Simulation summary

[r2SCAN molecular dynamics] single-silanol α-cristobalite SiO2(101) (4.9 nm⁻²) dosed with 2.5 nm⁻² HF, one impact of a neutral 50 eV Ar atom, polar angle 0°, aim 0.1 Å from highest Si, trajectory clearing F at 0.4 Å above the top by 0.65 Å and Si at 1.1 Å below the top by 0.10 Å, T_slab = 0 K, depth origin at the host's highest atom, positive downward (remark: the total energy wasn't well conserved; one trajectory, not a mean): rise in potential energy 26.1 fs into the simulation = 10.31 eV, rise in potential energy 35.7 fs into the simulation = 16.11 eV, rise in potential energy 63.4 fs into the simulation = 24.94 eV, rise in potential energy 105.4 fs into the simulation = 24.23 eV, rise in potential energy 153.4 fs into the simulation = 20.79 eV, rise in potential energy 186.4 fs into the simulation = 19.70 eV
[PBEsol ΔSCF on r2SCAN+rVV10 geometries] hydroxylated monoclinic HfO2(-111) surface (2.3 terminal OH/nm², 2.3 bridging OH/nm²), Sn atom (in C4H12N2Sn; bonded to 2 N, and to 2 O of the surface) of the adsorbed product of the step O-H* + O-Sn(NMe2)3* → (O)2Sn(NMe2)2* + HNMe2 (earlier: Sn(NMe2)4 binds at O-H and loses NMe2 as HNMe2), adsorption density 0.76 nm⁻² (remark: not checked against measurements; the product may have lower forms): core-level Sn 3d5/2 binding-energy shift relative to Sn bonded to 4 N in gaseous Sn(NMe2)4 = 0.28 eV